Simulation summary

cubic molybdenum (space group Im-3m), step edge parallel to [001] between (110) terraces, unreconstructed, one layer high, from the vicinal (210) surface with terraces 6.6 Å wide, for the Mo atom with 8 neighbours within 3.25 Å | GGA-PBEsol | outward displacement from the bulk site (normal to the vicinal surface) -0.22 Å | mean change in its bond lengths from the bulk -3.4 % | centre of its occupied d states (relative to the Fermi level) -2.14 eV
a free-standing (10-10) film of 6 cation layers cut from wurtzite (P63mc) ZnO, 2×1 cell, with 3 H2O taken up on each face per 34 Å² cell | r2SCAN+rVV10 (remark: the same calculation in HSE06 missed its lab check; some molecules are loosely bound and turn easily; sensitive to the arrangement of H; the k-mesh can miss a band edge) | ionisation energy (from the bulk band edge, mean of both faces) 6.13 eV
(43-71) TB in WC-type TaN | GGA-PBEsol (remark: not checked against measurements; a lower structure may exist) | work of separation 4.12 J/m²
t-phase HfO2 (space group P42/nmc) with 6.25 cation% Ce, clamped to the polar phase's (001) plane at 0% biaxial strain, in its own lowest orientation, one quasi-random Hf30Ce2O64 cell | r²SCAN (remark: not checked against measurements; the tetragonal cell is distorted, and is tetragonal only on average) | shortest edge of the pseudocubic cell 5.058 Å | middle edge of the pseudocubic cell 5.116 Å | longest edge of the pseudocubic cell 5.268 Å
alpha-Al2O3 (space group R-3c), interstitial H next to interstitial O, charge +1, atom: Al with 6 O at 1.76 to 2.29 Å, 2.1 Å from the defect | HSE06 ΔSCF on r2SCAN geometries (remark: such values missed their lab check, which had only other elements) | core-level Al 2p binding-energy shift (relative to the perfect crystal) 0.73 eV
hexagonal zirconium boride (space group P6/mmm), AlB2-type structure, in shear on (11-20) along [0001], other stresses relaxed | r²SCAN | volume change (at 1.4% shear strain) 0.0 % | volume change (at 3.5% shear strain) 0.1 % | volume change (at 7% shear strain) 0.5 % | volume change (at 10.5% shear strain) 1.1 % | volume change (at 14% shear strain) 2.0 % | volume change (at 17.5% shear strain) 3.0 %
Cr + Ga system (two neutral atoms in free space), lowest electronic state found, spin-unrestricted | scalar-relativistic r2SCAN | expectation value of S² (0.6 Å apart) 0.76 | expectation value of S² (0.7 Å apart) 0.76 | expectation value of S² (0.8 Å apart) 0.76 | expectation value of S² (0.9 Å apart) 0.76 | expectation value of S² (1 Å apart) 0.81 | expectation value of S² (1.1 Å apart) 0.80
clean Si(001)-2x1 with its in-plane lattice constant changed by +3.0%, reaction Ge2H6(g) → GeH3* + GeH3* (dissociative adsorption; the two halves go to facing atoms of two dimer rows) at whichever two nearby dimer atoms give the lowest path (bare Si and bare Si), 2.51 nm² cell | rev-vdW-DF2//r2SCAN+rVV10 (remark: not checked against measurements; the path was followed in a higher electronic state) | reaction energy (from the separated reactants to the product) -2.11 eV
non-crystalline InGaZnO4 formed by cooling at 3 kelvin per picosecond, O atom (neighbours Ga at 1.93 Å (which has 5 O), Zn at 2.00 Å (4 O), Ga at 2.00 Å (5 O), In at 2.32 Å (6 O); 2.28 Å from the defect) at an O vacancy holding one H (charge -1; as H on metal; the missing O was bonded to 1 In, 1 Ga and 2 Zn; nearest metals Zn at 1.6 Å, Zn at 1.9 Å, Ga at 2.2 Å, In at 2.6 Å and Ga at 3.0 Å) | r²SCAN (remark: such values missed their lab check; a learned potential made the glass; metals trap two of the electrons, and in HSE06 such forms are almost never as stable as charge +1) | quadrupole coupling C_Q of ¹⁷O 2.10 MHz | field-gradient asymmetry η 0.37
cubic cobalt disilicide (space group Fm-3m), Cu dissolved, rich limits set by the pure elements or spontaneous vacancies, ignoring other compounds | PBEsol on r2SCAN geometries (remark: not checked against measurements; a lower, disordered structure isn't counted; this route is in doubt) | equilibrium activation energy of diffusion as an interstitial, from its most stable site (Co-rich) 2.95 eV | equilibrium activation energy of diffusion as an interstitial, from its most stable site (Si-rich) 3.86 eV
hexagonal molybdenum monophosphide (space group P-6m2), freestanding 1.11 nm thick membrane with (0001) surface orientation, made, 7 atomic layers, both faces Mo-terminated | r²SCAN | relaxed interlayer spacing (layers 1 and 2 from the top) 1.405 Å | relaxed interlayer spacing (layers 2 and 3 from the top) 1.682 Å | relaxed interlayer spacing (layers 3 and 4 from the top) 1.597 Å
amorphous In-Zn-O with In:Zn = 5:1, Zn atom (bonded to 4 O; 3.99 Å from the defect) at an O vacancy holding one H (charge -1; as H on metal; the missing O was bonded to 3 In; nearest metals In at 1.9 Å, In at 2.0 Å, In at 2.4 Å, In at 2.7 Å and Zn at 4.0 Å) | HSE06 on r2SCAN geometries (remark: such values missed their lab check; a learned potential made the glass; the structure isn't a minimum in HSE06; it may ionize in a larger cell; metals trap two of the electrons, and in HSE06 such forms are almost never as stable as charge +1) | quadrupole coupling C_Q of ⁶⁷Zn -19.6 MHz
beta-trisilicon tetranitride (space group P6_3/m), point defect Ga_Si, charge 0, spin 1/2, about Cs symmetry, nucleus: Si with 4 N at 1.72 to 1.77 Å, 1.77 Å from the atom with the most spin, mean of 2 alike | HSE | net spin on the atom (in its Voronoi cell) 0.001 electrons | net s spin on the atom (in its PAW sphere) -0.003 electrons | net p spin on the atom (in its PAW sphere) -0.007 electrons | net d spin on the atom (in its PAW sphere) 0.005 electrons
Mn + Zn system (two neutral atoms in free space), lowest electronic state found, positive if the Zn end is positive | scalar-relativistic r2SCAN | dipole moment (2 Å apart) -0.76 D | dipole moment (2.2 Å apart) -0.83 D | dipole moment (2.4 Å apart) 0.84 D | dipole moment (2.6 Å apart) 0.53 D | dipole moment (2.8 Å apart) 0.24 D
Mo/Nb(2 ML)/Ta(110) (single adatom, pseudomorphic film) | transition-state theory on RPBE with r2SCAN+rVV10's prefactor (remark: not checked against measurements; the added element's arrangement is assumed) | rate per path of hopping in the easiest direction (25 °C) 2.1e+06 s⁻¹ | rate per path of hopping in the easiest direction (100 °C) 3.3e+07 s⁻¹ | rate per path of hopping in the easiest direction (250 °C) 7.5e+08 s⁻¹ | rate per path of hopping in the easiest direction (400 °C) 4.2e+09 s⁻¹
gas-phase reaction AlH(CH3)Cl → AlCl + CH4 | PBE0-D3(BJ) (remark: the same calculation in ωB97M-V missed its lab check on main-group barriers) | activation enthalpy at 298 K (one step) 319.8 kJ/mol | activation entropy at 298 K and 1 bar (one step) 0 J/(mol K)